First-principles data

Calculations on the (010) surface of Ba3ZnO (Cmcm) with r²SCAN (remark: on (010), with the saddle 0.03 eV below the gas) yield a barrier to splitting gaseous NH3 in r2SCAN of 0.00 eV.
With r2SCAN+rVV10, we obtain for trigonal Y2KPTe2 (P-3m1, no. 164) a net moment of 0.00 μB per atom.
Calculations on rhombohedral LaLi4Na2Sb2As (R3m, no. 160) with r2SCAN+rVV10 yield a density of 4.18 g/cm³, an energy above competing phases of 23 meV/atom and a cohesive energy of 3.06 eV/atom.
Calculations on monoclinic AlCuLa2O6 (P21/c, no. 14) with r²SCAN yield a net moment of 0.00 μB per atom.